DFT results

Within DFT-PBEsol, PdPt₂Zn₂O₈ (palladium platinum zinc oxide) (space group C2) is found to have a formation energy from the elements of -0.81 eV atom⁻¹.
Yttrium-site hafnium (Hf_Y) in Mg₃Y₃Pt₂Al intermetallic (space group P31m) (1 out of 9) was studied in WC, where its N(E) within ~0.4 eV of E_F equals 0.664 states/eV per atom.
The (111) surface plane of Mg₆Bi₂N (magnesium bismuth nitride) (space group Fm-3m) (5.2 Å thin film) was studied in DFT-HSE06, where its N(E) within ~0.2 eV of E_F equals 0.326 states/eV per atom.
Within MACE-MPA-0 (machine-learned potential), Pt5Sn (space group C2/m) (remark: without LO-TO splitting) is found to have a maximum zone-center phonon frequency (no LO-TO splitting) of 160 cm⁻¹.
Within DFT-HSE06, Nb₃MoCo₄Si₄ (niobium molybdenum cobalt silicide) (space group Pm) is found to have a N(E) within ~0.4 eV of E_F of 0.307 states/eV per atom and an alloy formation enthalpy from the Pnma parent compounds NbCoSi and MoCoSi of -3.540 meV per atom.
A neutral interstitial hydrogen atom (Hᵢ) in Ba₅InAl₅ intermetallic (space group P-6m2) (periodic cell with 33 atoms) was studied in DFT-HSE06, where its N(E) within ~0.4 eV of E_F equals 0.490 states/eV per atom.
CaNiSnGe₂ (calcium nickel tin germanide) (space group Fmm2) was studied in DFT-r2SCAN, where its unit-cell edge length a equals 6.277 Å, its lattice parameter b equals 6.286 Å, its c lattice constant equals 10.16 Å, its mass density equals 6.013 g cm⁻³, its average nearest-neighbour interatomic distance equals 2.573 Å and its mean bond length at the Ca site for 17-fold coordination equals 3.388 Å.
The (110) surface of NbVRu2 (space group P4/mmm) (4.1 Å film) was studied in DFT-r2SCAN, where its average nearest-neighbour interatomic distance equals 2.507 Å, its extent of the slab's atomic coordinates along the surface normal equals 2.004 Å and its min. internuclear distance equals 2.443 Å.
Strontium-site lanthanum (La_Sr) (site 1 of 2) in Sr₂IrZn intermetallic (space group R3m) (1 out of 14) was studied in r2SCAN+SOC, where its N(E) within ~0.4 eV of E_F equals 0.599 states/eV per atom.
Ag₄Cu₂Al₇In intermetallic (space group Cm) (distant dopant pair) was studied in DFT-r2SCAN, where its N(E) within ~0.4 eV of E_F equals 0.319 states/eV per atom and its pair binding energy (negative = bound) equals -0.140 eV.
Within DFT-HSE06, Sc₄PS₄ (space group I4/m) is found to have a N(E) within ~0.2 eV of E_F of 0.236 states/eV per atom.
Within PBE0, Y2CdSe4 (space group I41/amd) is found to have a computed widest DOS gap near the Fermi level E_F of 2.101 eV and a computed electronic gap between occupied and empty levels of 2.101 eV.
Cu substituting for Ir in RuIr3 (space group Pm-3m) (1 in 24) was studied in HSEsol, where its N(E) within ~0.4 eV of E_F equals 0.658 states/eV per atom.
Within MS-B86bl, MgRh₃In₂ intermetallic (space group P-3m1) is found to have a N(E) within ~0.4 eV of E_F of 0.292 states/eV per atom.
Within DFT-PBEsol, the (010) surface plane of TaRuSi (tantalum ruthenium silicide) (space group P2₁/m) (3.7 Å thin film) is found to have a N(E) within ~0.2 eV of E_F of 0.775 states/eV per atom.
Within DFT-r2SCAN, Co₂AgAl₄ intermetallic (space group R-3m) is found to have a N(E) within ~0.2 eV of E_F of 0.421 states/eV per atom, a spin polarisation in the vicinity of the Fermi level of -32.51 % and a largest local magnetic moment (spin contribution) of 0.969 Bohr magnetons.
The (100) surface of CoGaGe (space group P4/nmm) (11.8 Å film) was studied in SevenNet-0 (machine-learned potential), where its surface energy σ equals 0.70 J/m^2.
IrPtSi (iridium platinum silicide) (space group F-43m) was studied in PET-OMAD-S (machine-learned potential), where its average volume per atom equals 14.7 Å³/atom.
The (11-20) surface plane of CsMnBiCl₆ (cesium manganese bismuth chloride) (space group P312) (3.4 Å thin film) was studied in HISS (remark: doubtful: it includes the strain energy of another functional's geometry), where its surface energy σ equals 0.17 J/m^2.
The (101) surface of VWGe4 (space group P4/mmm) (9.1 Å film) was studied in DFT-HSE06, where its computed band gap equals 0.00 eV.
Within r2SCAN+D3(BJ), RuSe₂ (ruthenium diselenide) (space group C2/m) is found to have a unit-cell edge length a of 12.61 Å, a lattice parameter b of 3.584 Å and a c lattice constant of 5.748 Å.
Within DFT-HSE06, a neutral interstitial boron atom (Bᵢ) in ZrCu₃ intermetallic (space group C2/m) (36-atom cell, Cu-rich growth conditions) (remark: doubtful: it includes the strain energy of another functional's geometry) is found to have a formation energy of 0.58 eV.
Arsenic-site chlorine (Cl_As) in chalcopyrite cadmium silicon arsenide (1 out of 16) was studied in r2SCANh, where its computed widest DOS gap near the Fermi level E_F equals 1.094 eV and its computed electronic gap between occupied and empty levels equals 1.094 eV. In the lab, undoped CdSiAs2 (chalcopyrite, I-42d) shows a band gap of 1.55 eV.
Within DFT-r2SCAN, BaSiGe (space group P2₁3) is found to have an average volume per atom of 26.6 Å³/atom.